Calculated properties

We ran DFT-PBEsol on CaAg2Ga in R-3m and found that its K0 is 44 GPa.
When AsTaO4 in Cm is calculated with DFT-PBEsol, the formation energy from the elements is -2.10 eV atom⁻¹.
When the rhodium silver antimonide Rh3Ag2Sb in P-3m1 is calculated with DFT-HSE06 (remark: without LO-TO splitting), the highest Γ-point phonon frequency is 217 cm⁻¹.
We ran Stillinger-Weber (force field) on Zn4SSe2Te in P3m1 and found that its C44 is 27.76 GPa, its isotropic Poisson ratio (VRH) is 0.321, its isotropic aggregate VP is 5.069 km/s, its transverse sound velocity vt of the polycrystalline aggregate is 2.604 km/s and its θD^el is 302.4 K.
When YAu2Si2 in I4/mmm (+4.5% shear strain between [110] and [001]) is calculated with PET-MAD-S 1.6 (machine-learned potential), the minimum optical phonon frequency ω_min at the Γ point (imaginary modes negative) is 39.33 cm⁻¹.
When InGaPSb in P3m1 (+6.75% shear strain between [0001] and [1-100]) is calculated with DFT-HSE06, the theoretical min. direct gap is 0.518 eV, the strain-induced change in total energy is 10.43 meV per atom and the shear stress is 1.800 GPa.
When In2SSe2 in I41md is calculated with DFT-r2SCAN (remark: without LO-TO splitting), the highest Γ-point phonon frequency is 343 cm⁻¹.
We ran PBE0 on MgWS4 in P2/c (-3% biaxial strain in the (100) plane) and found that its theoretical band gap is 1.31 eV.
When Au2Ge2BiSb in Pm (under uniaxial strain of -1% in the [001] direction) is calculated with HSEsol (remark: doubtful: it relaxed to a cell whose proportions differ from the given one's by over 8%), the theoretical band gap is 0.00 eV.
When PbCaS2 in R-3m is calculated with WC, the volume per atom is 24.5 Å³/atom.
When Pd3Au in I4/mmm (at 8 GPa) is calculated with SevenNet-0 (machine-learned potential) (remark: without LO-TO splitting), the highest Γ-point phonon frequency is 183 cm⁻¹.
We ran HSE06+D3(BJ) on Pt3TeS5 in Cm (under uniaxial strain of -3% in the [010] direction) and found that its strain-induced change in total energy is 8.712 meV per atom and its uniaxial stress (tension positive) is -4.970 GPa.
When CaLaMg4 in Immm is calculated with DFT-PBEsol (remark: without LO-TO splitting), the highest Γ-point phonon frequency is 236 cm⁻¹.
We ran DD-RSH-CAM on the scandium gallium aluminum nitride ScGaAl2N4 in Pmm2 and found that its theoretical band gap is 4.52 eV.
We ran PBEsol+DMFT on FeAsSiO in P4mm (remark: not the ground state) and found that its largest long-lived d-shell local moment in the paramagnetic state is 3.673 μ_B and its largest instantaneous d-shell magnetic moment is 3.713 μ_B.
When Ga2AlNAs2 in I-4m2 is calculated with DFT-PBEsol, the formation energy from the elements is -0.19 eV atom⁻¹.
We ran DFT-HSE06 on Ga2Al5As2Sb5 in R3m (under uniaxial strain of -1.2% in the [0001] direction) and found that its theoretical band gap is 0.99 eV.
We ran DFT-PBEsol on intermetallic CrRu2Pb in R-3m and found that its volume per atom is 15.2 Å³/atom.
When intermetallic V2Zn5Pt in C222 is calculated with DFT-r2SCAN, the theoretical band gap is 0.00 eV.
We ran HSE12s+SOC on the titanium tantalum molybdenum germanide Ti6TaMoGe4 in C2/m and found that its N(E) within ~0.4 eV of EF is 0.588 states/eV per atom and its enthalpy of mixing ΔH_mix from the Cmmm end members Ti3MoGe2 and Ti3TaGe2 is 6.960 meV per atom.
We ran HSEsol on Al2In2PAsSb2 in Fmm2 (-2% uniaxial strain along [100]) and found that its volume per atom is 27.0 Å³/atom.
When Sn13C in I-4m2 is calculated with DFT (LDA), the N(E) within ~0.4 eV of EF is 0.173 states/eV per atom.
When CsSr2F5 in I4/mmm is calculated with r2SCAN+rVV10+SOC, the electron effective mass m* is 0.53 m_e.
We ran DFT-PBEsol on the rubidium potassium hydride RbKH2 in R3m and found that its minimum optical phonon frequency ω_min at the Γ point (imaginary modes negative) is 61.12 cm⁻¹, its mean high-frequency relative permittivity is 2.925, its polarization-averaged long-wavelength refractive index is 1.710 and its birefringence (ne − no) is 0.020.